Computed values

Zr2Ge3SiN8 (Imm2); r2SCAN meta-GGA; length of lattice vector a: 5.960 Å; unit-cell edge length b: 6.020 Å; unit cell dimension c: 8.682 Å
Ca3Zn (Pnma); r2SCAN meta-GGA; cell volume per atom: 34.4 A^3/atom
Mg3Y3Rh2Zn (P-62m), (10-10) surface, 19.2 Å film; DFT (PBEsol); specific surface energy: 1.26 J/m2
Ti5Al (Cmmm); HSE06 hybrid DFT; formation energy from the elements: -0.14 eV/atom
InKP2S7 (#5), silicon dopant on a phosphorus site (Si_P), 1 of 6 replaced; HSE06 hybrid DFT (remark: doubtful: it includes the strain energy of another functional's geometry); substitutional energy: 0.38 eV
B2 AlIr, tin dopant on an iridium site (Sn_Ir), 1 of 16 replaced; OFR2; density of states within about 0.4 eV of the Fermi energy: 0.387 states/eV per atom
clinocervantite (antimony dioxide), (001) slab, 9.1-Å-thick slab; GAM; specific surface energy: 0.86 J/m2
Sn5SiGe6 (#1), gallium dopant on a tin site (Ga_Sn) (next to 3 Ge and 1 Sn), 1 of 10 replaced; PET-MAD-S 1.6 (machine-learned potential); substitutional energy: -0.28 eV
NiAl2O4 (nickel(II) aluminate) (#141), silver dopant on a nickel site (Ag_Ni), 1 of 4 replaced; HSE06 hybrid DFT; density of states within about 0.4 eV of the Fermi energy: 0.090 states/eV per atom; DOS spin polarization near EF: -70.77 %; net spin magnetization integrated over the cell: 7 μB; largest on-site spin moment: 2.035 μB
(0001)-oriented hexagonal YH3O3 surface (#176), 8.7-Å-thick slab; SCAN (remark: doubtful: it includes the strain energy of another functional's geometry); specific surface energy: 0.78 J/m2
MnAu8Cu2 (C2/m); r2SCAN meta-GGA; formation energy from the elements: -0.10 eV/atom
Au3Cu2Zn3 (P-62m); DFT (PBEsol); softest optical mode frequency at q = 0 (negative if unstable): 51.00 cm⁻¹